DFT results

| formula | symmetry | theory | Debye temperature from elastic wave velocities [K] |
|---|---|---|---|
| AgPSe | Pnma | PBEsol | 207.1 |
| Y3FeSb | Pm-3m | optB88-vdW | 246.1 |